compound, space group, case, functional, remark, substitution energy E_sub [eV]
Sn3Si5C6Ge2, P1, "Pb substituting for Si (site 5 of 5), 1 in 10", r2SCAN+SOC, doubtful: it includes the strain energy of another functional's geometry, 1.23
ZnSn₂ intermetallic, "Fm3̄m, #225", "Li_Zn defect, 1 of 8 replaced", SevenNet-l3i5 (machine-learned potential), -, -0.92
Sc₈P₃S₄, "C2/m, #12", "As_P defect (site 2 of 2), 1 of 6 replaced", PBEsol, -, 0.48
calcium zinc silicide (CaZnSi), "P6₃/mmc, #194", "Li_Zn defect, 1 of 8 replaced", LDA, doubtful: it includes the strain energy of another functional's geometry, 0.44
CuTa2O6, Imm2, "Ti substituting for Ta, 1 in 8", MACE-MPA-0 (machine-learned potential), -, 1.36
Mg3Sc2Au2Zn, P-4m2, "Ga substituting for Zn, 1 in 4", rVV10, -, -0.27
LaFe₅Al₇ intermetallic, "C2, #5", "Zn_Al defect (next to 7 Al, 6 Fe and 1 La), 1 of 14 replaced", PBEsol, -, 0.66
gray As, R-3m, "Si substituting for As, 1 in 54", r2SCAN+rVV10, doubtful: it includes the strain energy of another functional's geometry, 0.06
B₅P₃AsSb, "R3m, #160", "Ge_P defect (site 3 of 3), 1 of 12 replaced", r2SCAN, -, 1.55
wurtz-stannite CdAg₂SiS₄, -, "Bi_Si defect, 1 of 4 replaced", LDA, doubtful: it includes the strain energy of another functional's geometry, 2.92
B2 iron monosilicide, -, "Mn_Fe defect, 1 of 16 replaced", PET-OMat-S (machine-learned potential), -, 0.06
Cd₂MgSSe₂, "P3m1, #156", "Te_Se defect (next to 3 Cd and 3 Mg), 1 of 18 replaced", PET-OMat-S (machine-learned potential), -, 0.82
strontium tantalum nitride (Sr₂TaN₃), "C2/c, #15", "Se_N defect (site 1 of 4), 1 of 12 replaced", r2SCAN, -, 1.74
MgScPt intermetallic, "P31m, #157", "Pd_Pt defect (next to 6 Mg and 3 Sc), 1 of 18 replaced", r2SCAN+SOC, doubtful: it includes the strain energy of another functional's geometry, 0.89
BaMgAu₂Ga intermetallic, "I4̄m2, #119", "In_Au defect, 1 of 10 replaced", optB86b-vdW, doubtful: it includes the strain energy of another functional's geometry, 0.76
molybdenum gallium carbide (Mo₂Ga₂C), "P6₃/mmc, #194", "As_Ga defect, 1 of 16 replaced", optPBE-vdW, doubtful: it includes the strain energy of another functional's geometry, -0.04